Simulation summary

According to HSE06 on r2SCAN+rVV10 geometries, substoichiometric polar Pca2_1 ZrO₂ with uncompensated oxygen vacancies occupying 1.56% of the O sublattice ((001) film at +2% biaxial strain, Zr32O63 cell, lowest unconstrained path found for polarization reversal in 32 formula units) has a calculated E_gap (at the transition state) of 2.24 eV.

At the DFT-r2SCAN level, monoclinic P21/c ZrO₂ with 3.12% Mg substitution on the cation sublattice and, on the O sublattice, 1.56% charge-compensating plus 1.56% uncompensated vacancies (zero pressure, one Zr₃₁MgO₆₂ SQS) (remark: not checked against measurements) shows a calculated E_gap (counting any defect levels) of 1.80 eV.

According to HSE06 on r2SCAN+rVV10 geometries, Li/Ta co-substituted GaN in the layered hexagonal phase, kept flat, with cation-site fractions of 8.33% and 8.33%, respectively (zero pressure, one Ga₄₀Li₄Ta₄N₄₈ SQS) (remark: this method missed its lab check) has a calculated E_gap (counting any defect levels) of 2.27 eV.

At the HSE06 on r2SCAN+rVV10 geometries level, the polar Pca2₁ phase of Hf₀.₅Zr₀.₅O₂ with 12.5 cat.% Sc and 6.25 cat.% W (cell relaxed to zero stress, single Hf₁₃Zr₁₃Sc₄W₂O₆₄ SQS, lowest-energy polarization inversion path found with no imposed uniformity, 32 f.u.) shows a calculated E_gap (at the transition state) of 4.25 eV.

At the DFT-PBEsol level, Pca2₁ Hf₀.₅Zr₀.₅O₂ with 6.25% Mg on cation sites, compensated by vacancies on 3.12% of O sites ((111) film, equibiaxial strain +2%, one SQS realization, cell contents Hf₁₅Zr₁₅Mg₂O₆₂) (remark: not checked against measurements) shows a calculated E_gap (counting any defect levels) of 3.78 eV.

According to r2SCAN+rVV10, the polar Pca2₁ phase of HfO₂ with 6.25 cat.% Mg and 6.25 cat.% W (zero pressure, one Hf₂₈Mg₂W₂O₆₄ SQS) (remark: not checked against measurements) has a calculated E_gap (counting any defect levels) of 2.88 eV.

At the HSE06 on r2SCAN+rVV10 geometries level, silicon and cerium co-doped tetragonal-phase HfO₂ (P42/nmc), at 6.25% and 6.25% of cation sites, respectively (zero pressure, one Hf₂₈Si₂Ce₂O₆₄ SQS) (remark: not checked against measurements; the tetragonal cell is distorted, and is tetragonal only on average) shows a calculated E_gap (counting any defect levels) of 4.04 eV.

At the HSE06 on r2SCAN+rVV10 geometries level, the polar Pca2₁ phase of HfO₂ with 3.12 cat.% Mg and 6.25 cat.% Nb (cell relaxed to zero stress, single Hf₂₉Nb₂MgO₆₄ SQS, lowest-energy polarization inversion path found with no imposed uniformity, 32 f.u.) shows a calculated E_gap (at the transition state) of 4.71 eV.

At the r2SCAN+rVV10 level, the polar Pca2₁ phase of Hf₀.₅Zr₀.₅O₂ with 3.12 cat.% Ge and 3.12 cat.% Ce (zero pressure, one Hf₁₅Zr₁₅GeCeO₆₄ SQS) (remark: not checked against measurements) shows a calculated E_gap (counting any defect levels) of 2.37 eV.

According to HSE06 on r2SCAN+rVV10 geometries, a bilayer of BiTeBr (Br-Bi-Te from the bottom) on BiTeBr (Te-Bi-Br from the bottom) in AbC AcB stacking (stacking sequence read from the bottom up, capital letters denote anions) (remark: not checked against measurements) has a calculated E_gap of 2.14 eV.

According to DFT-PBEsol, (Ti, C)-codoped rock-salt AlN with 2.08% of the cations replaced by Ti and 2.08% of the anions by C (zero pressure, one Al₄₇TiCN₄₇ SQS) (remark: the same calculation in HSE06 missed its lab check) has a calculated E_gap (counting any defect levels) of 2.18 eV.

At the HSE06 on r2SCAN+rVV10 geometries level, K-doped antipolar orthorhombic Pbca ZrO₂ with 6.25% K on the cation sites and 4.69% charge-compensating O vacancies on the O sites (zero pressure, one Zr₃₀K₂O₆₁ SQS) (remark: not checked against measurements) shows a calculated E_gap (counting any defect levels) of 5.20 eV.

At the r2SCAN+rVV10 level, monoclinic P21/c Hf₀.₅Zr₀.₅O₂ doped with 12.5% Ti on the cation sites (film constrained in plane to the (111) net of the polar phase, biaxially strained by -2%, own lowest-energy orientation, alloy modeled by one Hf₁₄Zr₁₄Ti₄O₆₄ SQS) (remark: not checked against measurements; the monoclinic phase is strongly distorted) shows a calculated E_gap (counting any defect levels) of 3.59 eV.

At the DFT-r2SCAN level, polar o-HfO₂ with 6.25% of the cations replaced by Sn ((001) film, equibiaxial strain +2%, one SQS realization, cell contents Hf₃₀Sn₂O₆₄) (remark: not checked against measurements) shows a calculated E_gap (counting any defect levels) of 4.50 eV.

At the DD-PBE0 on r2SCAN+rVV10 geometries level, a perovskite BaTiO₃ supercell of 8 formula units with 1 Ba replaced by La and another 1 by Li (stress-free P4mm cell, most stable atomic arrangement found) (remark: not checked against measurements) shows a calculated E_gap of 3.32 eV.

According to HSE06 on r2SCAN+rVV10 geometries, tetragonal (P42/nmc) ZrO2 with Ga on 12.5% of the cation sites and compensating vacancies on 3.12% of the O sites (clamped to the polar phase's (111) plane at 0% biaxial strain, in its own lowest orientation, one quasi-random Zr28Ga4O62 cell) (remark: not checked against measurements; the tetragonal cell is distorted, and is tetragonal only on average) has a calculated E_gap (counting any defect levels) of 5.39 eV.

At the HSE06 on r2SCAN+rVV10 geometries level, antipolar orthorhombic (Pbca) HfO2 with Ti on 12.5% of the cation sites (clamped to the polar phase's (001) plane at 0% biaxial strain, in its own lowest orientation, one quasi-random Hf28Ti4O64 cell) (remark: not checked against measurements) shows a calculated E_gap (counting any defect levels) of 4.57 eV.

According to DFT-r2SCAN, Pca2₁ HfO₂ with 3.12% Al on cation sites and 1.56% H on anion sites (zero pressure, one Hf₃₁AlO₆₃H SQS) (remark: not checked against measurements) has a calculated E_gap (counting any defect levels) of 4.73 eV.

At the HSE06 on r2SCAN+rVV10 geometries level, layered hexagonal ZnO doped with 8.33 cat% Ca, held flat (-1% biaxial strain relative to the wurtzite phase's (0001) plane, one Zn₄₄Ca₄O₄₈ SQS cell) (remark: this method missed its lab check) shows a calculated E_gap (counting any defect levels) of 3.14 eV.

According to r2SCAN+rVV10, a parallel bilayer of MgBr2 on HfSe2 in AbC AbC stacking (sites lettered from the bottom, anions in capitals, strained to a common lattice) (remark: not checked against measurements) has a calculated E_gap of 1.02 eV.

According to DFT-PBEsol, perovskite BaZrO3 with 6 Hf for Zr in 8 formula units (one quasi-random cell, stress-free, space group Pmma) (remark: not checked against measurements; its symmetry isn't settled) has a calculated E_gap of 3.47 eV.